tetragonal SrV4O9 (P4/n), temperature: 600
functional: Boltzmann equation in the hybrid HSE06
remark: without scattering by spins
mean lattice thermal conductivity at 600 K by the Boltzmann equation in HSE06: 3.20 W/(m K)
lattice thermal conductivity in its worst direction at 600 K by the Boltzmann equation in HSE06: 1.58 W/(m K)
ratio of the best direction's lattice thermal conductivity to the worst's at 600 K by the Boltzmann equation in HSE06: 2.54

Zr3GeO8 (I-42m), temperature: 600
functional: Boltzmann equation in the hybrid HSE06
mean lattice thermal conductivity at 600 K by the Boltzmann equation in HSE06: 2.22 W/(m K)
lattice thermal conductivity in its worst direction at 600 K by the Boltzmann equation in HSE06: 1.89 W/(m K)
ratio of the best direction's lattice thermal conductivity to the worst's at 600 K by the Boltzmann equation in HSE06: 1.26
mean width of the phonons, as a share of their frequency, at 600 K by the Boltzmann equation in HSE06: 7.33 %
share of the lattice thermal conductivity that is tunnelling between modes at 600 K by the Boltzmann equation in HSE06: 40.75 %

orthorhombic strontium hafnium oxide (Pnma), temperature: 600
functional: Boltzmann equation in the hybrid HSE06
mean lattice thermal conductivity at 600 K by the Boltzmann equation in HSE06: 2.46 W/(m K)
lattice thermal conductivity in its worst direction at 600 K by the Boltzmann equation in HSE06: 2.45 W/(m K)
ratio of the best direction's lattice thermal conductivity to the worst's at 600 K by the Boltzmann equation in HSE06: 1.01
mean width of the phonons, as a share of their frequency, at 600 K by the Boltzmann equation in HSE06: 6.30 %
share of the lattice thermal conductivity that is tunnelling between modes at 600 K by the Boltzmann equation in HSE06: 28.00 %

perovskite yttrium orthochromite, temperature: 600
functional: Boltzmann equation in the hybrid HSE06
remark: without scattering by spins
mean lattice thermal conductivity at 600 K by the Boltzmann equation in HSE06: 4.59 W/(m K)
lattice thermal conductivity in its worst direction at 600 K by the Boltzmann equation in HSE06: 4.52 W/(m K)
ratio of the best direction's lattice thermal conductivity to the worst's at 600 K by the Boltzmann equation in HSE06: 1.03